Calculated properties

crystal  space group  theory  remark  E_f [eV per atom]  experimental value
Ni2CuGa  I4/mmm, No. 139  PBEsol  -  -0.30  -
Ga4AlSb5  Imm2  LAK  doubtful: it includes the strain energy of another functional's geometry  -0.26  -
Ge5STe4  R-3m  r²SCAN  -  -0.01  -
LuSbBr6  C2, No. 5  PBEsol+D3(BJ)  -  -1.71  -
TiNbCu2  P4/mmm, No. 123  HSE06  doubtful: it includes the strain energy of another functional's geometry  0.11  -
Y2ScRh3  P4/mmm, No. 123  PBEsol  -  -0.85  -
CsAgHfF6  P312, No. 149  r²SCAN  -  -3.22  -
LaHBrI  P63mc  PET-MAD-S 1.6+D3(BJ) (machine-learned potential)  -  -1.84  -
Cd5ZnS4Te2  Cm, No. 8  HSE06  -  -0.71  -
Ba2SrCdS4  P2/m, No. 10  HSE06  doubtful: it includes the strain energy of another functional's geometry  -1.80  -
Ga5BAs6  Pmm2, No. 25  WC  doubtful: it includes the strain energy of another functional's geometry  -0.19  -
Bi2O2ClI  P4mm, No. 99  PBEsol  -  -1.24  -
Co4Si  I4/m, No. 87  PBEsol  -  -0.25  -
BAsO4  F-43m, No. 216  WC  -  -1.29  -
Cs2Rb2Au2HCl  P2/m, No. 10  MS2  doubtful: it includes the strain energy of another functional's geometry  -0.58  -
Sr2InRh3O8  R3m  PBEsol  -  -1.51  -
CaAl  Cmcm, No. 63  PBEsol  -  -0.23  -
Sn4Zn2SeTe5  P3m1, No. 156  PET-OMat-S (machine-learned potential)  -  -0.28  -
Ta2Ru  I4/mmm, No. 139  HSE06  -  -0.44  -
Sr3CaSO3  Pm-3m  HSE06  -  -2.39  -
InAl3AsBi3  Amm2, No. 38  PBEsol  -  0.01  -
In4Ga2N3As3  P3m1  HSE06  doubtful: it includes the strain energy of another functional's geometry  0.01  -
Ca4GeSe5  I4, No. 79  r²SCAN  -  -1.87  -
Ag2HgGeS2Se2  Fmm2, No. 42  WC  -  -0.23  -
Na2SnMg2Te4  C2/m, No. 12  PET-OMat-S (machine-learned potential)  -  -0.73  -
zinc-blende CdSe  F-43m, No. 216  LDA  -  -0.53  CdSe (α, P63mc): formation enthalpy = -143.8 kJ/mol (298.15 K, second law evaluation, transpiration vapour pressure)
YZrPSe  R3m, No. 160  PET-MAD-S 1.6 (machine-learned potential)  -  -1.75  -
Sr4Mg2Sb3As  Cm, No. 8  WC  -  -1.05  -
HfTiZnIn  P4mm, No. 99  r²SCAN  -  -0.21  -
YPt2Cu  P4/mmm, No. 123  PBEsol  -  -0.79  -
ordered Al0.25Ga0.75N  Amm2, No. 38  HSE06  -  -0.74  -
ordered Ge0.4Sn0.6  R3m, No. 160  r²SCAN  -  0.05  -